LDA run on ordered SnS1.5Se0.5 [Cm], two-dimensional structure, 2-layer stack finished: cleavage energy = 0.22 J/m²
PET-OMAD-S+D3(BJ) (machine-learned potential) run on W2Se3S [Cm], sheet, 1 layer finished: cleavage energy = 0.91 J/m²
PBE+D3(BJ) run on WMo2S6 [Cm], sheet, 2 layers finished: cleavage energy = 0.56 J/m²
rVV10 run on SnO [Pmn21], two-dimensional structure, 2-layer stack finished: cleavage energy = 0.42 J/m²